First-principles data

| Formula | Space group | Theory | Result |
|---|---|---|---|
| intermetallic La6RuRh2Pt | R3 | r²SCAN | electronic DOS at the Fermi energy 0.49 per eV per atom |
| intermetallic La2Pt4Zn5 | Fmmm | r²SCAN | electronic DOS at the Fermi energy 0.37 per eV per atom |
| AgCoF4 | Cmmm | r²SCAN+U | 4d-projected electron count per Ag site in the occupied bands 9.9; occupied Ag 4d band centre relative to the VBM -0.99 eV; 3d-projected electron count per Co site in the occupied bands 6.7; occupied Co 3d band centre relative to the VBM -5.66 eV; 2p-projected electron count per F site in the occupied bands 5.7; occupied F 2p band centre relative to the VBM -4.15 eV |
| lead mercury fluoride PbHgF4 | I4/mcm | r²SCAN shifted to the HSE06 gap | optical absorption edge at 1 μm⁻¹ (direct transitions only) 4.12 eV; calculated absorption edge offset above E_g 0.73 eV; optical absorption edge at 10 μm⁻¹ (direct transitions only) 4.62 eV; direct optical absorption coefficient α at λ = 589 nm 0.00 per μm; ideal solar conversion efficiency of a 0.5 micron thick PV cell without phonon-assisted absorption 0.0 % |
| RuMnCaSrO6 | P21 | r²SCAN+U | principal EFG component V_zz at the Ru site 3.39 ×10²¹ V/m²; EFG asymmetry parameter η at the Ru site 0.67; unsigned quadrupole coupling constant (QCC) of Ru 37.7 MHz; highest Ru NQR frequency 10.5 MHz |
| intermetallic Dy5Au2Bi | I4/mcm | r²SCAN | mean Bader atomic volume of dysprosium 20.5 Å^3; mean Bader atomic volume of gold 33.7 Å^3; mean Bader atomic volume of bismuth 42.7 Å^3 |
| Ti4CN3 | P2/c | HSE06 | calculated E_g 0.00 eV |
| Na5HgS3 | C2/c | r²SCAN | formation enthalpy -1.04 eV per atom |